First-principles data

crystal & symmetry & system & functional & remark & result \\
\hline
ScSbSeTe$_{2}$ & - & 2D slab & DFT-PBE & - & average nearest-neighbor distance 2.870 angstrom; vertical distance between the top and bottom atoms 6.920 angstrom; cell length a 4.164 angstrom; average distance from the Sc site to its 6 nearest neighbors 2.874 angstrom \\
6H-SiC & - & +2% biaxial strain in (10$\bar{1}$0), no Poisson relaxation & DFT-PBE & - & average nearest-neighbor distance 1.908 angstrom; minimum distance from C to its nearest neighbors 1.907 angstrom; first-shell C bond distance (max.) 1.938 angstrom \\
WMoS$_{4}$ & - & 2D slab, +4% in-plane biaxial strain & DFT-PBEsol & - & average nearest-neighbor distance 2.420 angstrom; vertical distance between the top and bottom atoms 3.044 angstrom; minimum distance from W to its nearest neighbors 2.416 angstrom; first-shell W bond distance (max.) 2.425 angstrom \\
AgLiClBr & #156 & +3% biaxial strain in (10$\bar{1}$0), no Poisson relaxation & DFT-PBE & - & average nearest-neighbor distance 2.583 angstrom; minimum distance from Li to its nearest neighbors 2.520 angstrom; first-shell Li bond distance (max.) 2.667 angstrom \\
MgZnO$_{2}$ & #156 & applied [1$\bar{1}$00]–[11$\bar{2}$0] shear of +3% & DFT-PBE & - & average nearest-neighbor distance 1.994 angstrom; minimum distance from Zn to its nearest neighbors 2.005 angstrom; first-shell Zn bond distance (max.) 2.007 angstrom \\
AlBNP & #187 & +2% biaxial strain in (0001), no Poisson relaxation & PBE+D3(BJ) & - & average nearest-neighbor distance 1.859 angstrom; minimum distance from N to its nearest neighbors 1.859 angstrom; first-shell N bond distance (max.) 1.859 angstrom \\
ZnS & #186 & at the lattice parameters of ZnSe & DFT-PBE & - & average nearest-neighbor distance 2.478 angstrom; average distance from the S site to its 4 nearest neighbors 2.483 angstrom \\
GeTa$_{4}$C$_{4}$Sn & #156 & applied [11$\bar{2}$0]–[1$\bar{1}$00] shear of +2.25% & DFT-PBEsol & - & average nearest-neighbor distance 2.134 angstrom; minimum distance from Ge to its nearest neighbors 2.665 angstrom; first-shell Ge bond distance (max.) 2.768 angstrom \\
Al$_{2}$AsSb & #156 & - & DFT-PBEsol & doubtful & average nearest-neighbor distance 2.521 angstrom \\
RuPdGeSi & Pmn21 & on the lattice of RuNiGeSi & DFT-PBEsol & - & average nearest-neighbor distance 2.382 angstrom; average distance from the Pd site to its 12 nearest neighbors 2.685 angstrom \\
NbSn$_{2}$ & #70 & +2.4% strain along [001], no Poisson relaxation & DFT-PBEsol & - & average nearest-neighbor distance 2.886 angstrom; minimum distance from Nb to its nearest neighbors 2.829 angstrom; first-shell Nb bond distance (max.) 2.976 angstrom \\
SnSi$_{5}$ & #164 & at the lattice parameters of GeSi$_{5}$ & DFT-PBEsol & - & average nearest-neighbor distance 2.330 angstrom; average distance from the Sn site to its 4 nearest neighbors 2.470 angstrom \\
Mo$_{2}$SSe$_{2}$Te & #156 & applied [11$\bar{2}$0]–[0001] shear of +2.25% & PBE+D3(BJ) & - & average nearest-neighbor distance 2.520 angstrom; minimum distance from Te to its nearest neighbors 2.696 angstrom; first-shell Te bond distance (max.) 2.700 angstrom \\
InOCl & - & 2D slab & DFT-PBEsol & - & average nearest-neighbor distance 2.272 angstrom; vertical distance between the top and bottom atoms 5.603 angstrom; cell length a 3.522 angstrom; b lattice parameter 4.106 angstrom; average distance from the In site to its 4 nearest neighbors 2.187 angstrom \\
Pt$_{2}$S$_{3}$Se & - & 2D slab & DFT-PBEsol & - & average nearest-neighbor distance 2.391 angstrom; vertical distance between the top and bottom atoms 2.593 angstrom; cell length a 3.570 angstrom; b lattice parameter 6.185 angstrom; average distance from the Pt site to its 6 nearest neighbors 2.406 angstrom \\
Mg2PtLi & P63/mmc & on the lattice of Mg2PtPb & DFT-PBEsol & - & average nearest-neighbor distance 2.753 angstrom; average distance from the Li site to its 3 nearest neighbors 2.728 angstrom \\